First-principles data

Within r²SCAN+rVV10, Yb-substituted AlN in the zinc blende structure, with an Yb cation site fraction of 8.33% (stress-free, one quasi-random Al44Yb4N48 cell) (remark: not checked against measurements) is found to have a cell length a of 4.429 Å.

the Y vacancy on Al/Y-terminated D019 Al3Y(10-10) (ideal cut, lowest-energy termination) was studied in DFT (r2SCAN) (remark: not checked against measurements; a lower path may exist), where its attempt frequency ν0 (Vineyard) along [001] equals 240 THz and its imaginary frequency of the transition state for diffusion along [001] (absolute value) equals 3.1 THz.

Within hybrid DFT (HSE06), an Al-for-Hf substitution in HfZrO₄ [P2₁, no. 4] (an ordered alloy, with the pure elements as reservoirs) (remark: a hybrid suits this metal reservoir poorly; not checked against measurements) is found to have a formation energy (EF = Eg/2) of 3.52 eV, a most stable charge state with the Fermi level at midgap of -1 e, a ΔEf(q = +1) with the Fermi energy at the VBM of 3.71 eV and a ΔEf(q = -1) with the Fermi energy at the VBM of 6.39 eV.

Within harmonic transition-state theory on r²SCAN+rVV10//rev-vdW-DF2, the reaction SiO* → O* + Si* on Si-terminated Mo3Si(110) (remark: the same calculation in rev-vdW-DF2 missed its lab check on barriers) is found to have a 200 °C forward rate constant, log10(k/s⁻¹) of 3.7, a 300 °C forward rate constant, log10(k/s⁻¹) of 5.2, a 400 °C forward rate constant, log10(k/s⁻¹) of 6.3, a log10 of the reverse reaction rate per site in s⁻¹ at unit coverages and 300 °C of 7.4 and a log10 of the reactive sticking coefficient at 300 °C of 0.0.

An O atom (bonded to 1 Si at 1.63 Å, 1 Al at 1.82 Å and 1 Hf at 2.23 Å; 0.2 Å into the amorphous HfO2 from the SiO2/HfO2 interface nearest the channel's lower face) in a stack of aluminum-doped HfO₂/SiO₂ on (001) silicon was studied in hybrid DFT (HSE06) (remark: one small model of the interface), where its ground-state O partial charge from intrinsic atomic orbitals equals -0.91 e.

Within DFT (r2SCAN), an interstitial F atom adjacent to the vacancy in diamond cubic Si [Fd3̄m, no. 227] (charge -1, Cs symmetry, local vibrational mode: the only one, mainly a stretch of Si-F) (remark: the ground state's spin is unsure) is found to have a harmonic wavenumber of 783 cm^-1, a harmonic frequency calculated in the 64-atom host supercell with one k-point of 782 cm^-1 and a harmonic frequency with one ²⁸Si atom 1.62 Å from the defect's F replaced by ³⁰Si of 772 cm^-1.

near-interface Si dangling bond (back bonds: 2 N, 1 O) in Si₄O₅N₂ on Si(001) (4.1 Å into the amorphous Si4O5N2 from interface 1, total charge 0, reaction: Si-H + H2O → Si-OH + H2) was studied in RPBE (remark: one path at one site in one model; an end point may not be fully relaxed; more than one step, with one saddle converged; no saddle lies above both ends; not checked against measurements), where its Ea,fwd equals 0.00 eV and its reverse energy barrier equals 2.10 eV.

a freestanding (0001)-oriented film of wurtzite ZnO (P63mc, 6 cation layers thick) (2×2 cell, with 2 × (NH2⁻ added on the positive face and H⁺ added on the negative face) per 36 Å² cell) was studied in one-shot HSE06 on r²SCAN+rVV10 orbitals and geometries (remark: not checked against measurements), where its surface energy σ (mean of both faces, relative to the crystal and free NH3 at 0 K) equals 0.59 J/m² and its formation energy from bulk wurtzite (P63mc) and free NH₃ molecules at 0 K equals 111.4 meV per cation.

A Be-for-Si substitution in zinc-blende GeSi (ordered model, charge -2, no free-carrier scattering, 1e20 defects/cm³) was studied in r²SCAN + T-matrix and Boltzmann transport (remark: this method missed its lab check on dopants that give free carriers; the change in the bonds probably reaches beyond the atoms calculated; the real, disordered material conducts heat much less well), where its suppression of the phonon thermal conductivity at 300 K equals 24 % and its 300 K thermal resistivity rise due to defects equals 2.4 m K/kW.

Within HSE06 ΔSCF, a Si atom (bonded to 3 N at 1.76 to 1.80 Å and 1 Si at 2.42 Å; 1.6 Å from the defect's centre; 5.9 Å into the amorphous Si3N4 from the interface) at an N vacancy (charge +1; 4.6 Å into the amorphous Si3N4 from the interface) in a stack of SiO2 on Si3N4 (remark: atoms' shifts narrowly missed their lab check; one small model of the interface; the frozen core made Si's shifts 12% too large in test molecules) is found to have a Si 2p CLS vs. mean BE inside defect-free a-Si₃N₄ of -0.04 eV.

Within hybrid DFT (HSE06), a nitrogen–boron divacancy in BN [F4̄3m, no. 216] (charge +1, spin 1/2, about Cs symmetry, nucleus: N with 4 B at 1.56 to 1.58 Å, 2.44 Å from the atom with the most spin, mean of 2 alike) is found to have a ¹⁴N HFC principal value Aii (lowest in magnitude) of 4.70 MHz, a ¹⁴N HFC principal value Aii (second largest in magnitude) of 4.76 MHz, an A(¹⁴N) principal value (largest in magnitude) of 12.2 MHz and a core-polarization contribution to the ¹⁴N isotropic hyperfine coupling constant of -2.26 MHz.

Within rev-vdW-DF2//r²SCAN+rVV10, the reaction [C4H9S]* + MoCl5 → Cl* + [C4H9S]MoCl4 at a full inhibitor layer of butanethiol (bound by BuSH + OH* → C4H9S* + H2O; 4.1 per nm²) on amorphous MoO3 with 4.1 OH per nm² (a model of molybdenum's native oxide) (1.46 nm² cell) (remark: not checked against measurements; a lower path may exist; from a constrained structure, not a true saddle; one patch of a glass that a learned potential made) is found to have a saddle-point energy relative to the isolated reactants of 0.68 eV and an Ea from the adsorbed state of 1.37 eV.